Task: estimate the r²SCAN result for VNaO₂ (space group R3̄m) ((001) biaxial strain, ε = +3%) (remark: not the ground state).
Answer: total magnetic moment per atom 0.50 μB/atom

Task: estimate the rVV10 result for MnPdFe₂ (space group P3m1) ((0001) biaxial strain, ε = +2%) (remark: not the ground state; doubtful).
Answer: total magnetic moment per atom 0.66 μB/atom

Q: What does PBEsol give for Pb₂TiBeSr (space group P4/nmm) (at the lattice parameters of CaBeTiPb₂) (remark: doubtful)?
A: The total magnetic moment per atom is 0.27 μB/atom.

Q: What does WC give for half-Heusler MnCuSb (remark: not the ground state)?
A: The total magnetic moment per atom is 1.43 μB/atom.

Task: estimate the PBE+U result for AlVBa₃O₆ (space group C2/c).
Answer: total magnetic moment per atom 0.18 μB/atom

Q: What does PBEsol give for NiPt₂Fe (space group P4/mmm)?
A: The total magnetic moment per atom is 1.16 μB/atom.

Q: What does PBE give for Cr₂CsO₆ (space group Fd3̄m)?
A: The total magnetic moment per atom is 0.11 μB/atom.

Task: estimate the PBEsol result for IrSr₃LiO₆ (space group R3̄c) (biaxially strained by +1% in the (0001) plane, cell otherwise fixed).
Answer: total magnetic moment per atom 0.18 μB/atom